Calculated properties

[HSE] hydrogen interstitial near the heterointerface of an amorphous HfO2 film on amorphous SiO2, 5.5 Å into the amorphous HfO2 from interface 2, bonded to 1 O at charge +2, bonded to 3 Hf at charge -1 (remark: one site in one model; one charge is only metastable; the glass itself may hold the carrier; a charge may be bound only by the small cell; this method missed its lab check): transition level above valence band of amorphous HfO2 (+2/+1) = -0.22 eV, transition level below conduction band of amorphous HfO2 (+2/+1) = 5.77 eV, transition level above valence band of amorphous SiO2 (+2/+1) = 0.34 eV, transition level below conduction band of amorphous SiO2 (+2/+1) = 7.13 eV
[r²SCAN] an O vacancy near the interface of amorphous HfO2 on amorphous Al2O3, 1.0 Å into the amorphous Al2O3 from interface 2, at a site bonded to 2 Al + 1 Hf (remark: one site in one model; a metastable level in HSE06; the same calculation in HSE06 missed its lab check): transition level above valence band of amorphous HfO2 (+1/0) = 2.67 eV